Calculated properties

transition-state theory with Eckart tunneling on PBE0-D3(BJ)//ωB97X-D3(BJ) run on gas-phase oxidative addition Rh(C2H4)Cp + H2O → RhH(C2H4)Cp(OH) (remark: the same calculation in ωB97M-V missed its lab check on rates; may be far slower at low pressure) finished: log10(k_∞/cm³ molecule⁻¹ s⁻¹) at 100 °C = -18.2, log10(k_∞/cm³ molecule⁻¹ s⁻¹) at 200 °C = -17.3, log10(k_∞/cm³ molecule⁻¹ s⁻¹) at 300 °C = -16.6, log10(k_∞/cm³ molecule⁻¹ s⁻¹) at 400 °C = -16.1
transition-state theory with Eckart tunneling on PW6B95-D3(BJ)//ωB97X-D3(BJ) run on gas-phase reaction SiCl3(CH2CH2CH3) + SiF(OSiH3)3 → SiFCl2(CH2CH2CH3) + SiCl(OSiH3)3, second reactant: a molecular model of a fluoride; surface modeled: silica (remark: not checked against measurements) finished: log10(k_∞/cm³ molecule⁻¹ s⁻¹) at 100 °C = -39.1, log10(k_∞/cm³ molecule⁻¹ s⁻¹) at 200 °C = -34.4, log10(k_∞/cm³ molecule⁻¹ s⁻¹) at 300 °C = -31.2, log10(k_∞/cm³ molecule⁻¹ s⁻¹) at 400 °C = -29.0